At the optB88-vdW//rev-vdW-DF2 level, the reaction AlH(dmap)* → Al(dmap)* + H* on Al/Cu-terminated η2-CuAl(001) (axes b < c < a) (dmap: 1-dimethylamino-2-propoxide) (remark: the same calculation in rev-vdW-DF2 missed its lab check) shows an activation energy from the adsorbed reactant of 0.71 eV. At the optB88-vdW//rev-vdW-DF2 level, the loss of one CH<sub>3</sub>CH(CH<sub>3</sub>)O ligand from adsorbed TiO(CH<sub>3</sub>CH(CH<sub>3</sub>)O)2, giving TiO(CH<sub>3</sub>CH(CH<sub>3</sub>)O)* and CH<sub>3</sub>CH(CH<sub>3</sub>)O*, on N/Ti-terminated TiN(100) (remark: the same calculation in rev-vdW-DF2 missed its lab check) shows an activation energy from the adsorbed reactant of 1.92 eV.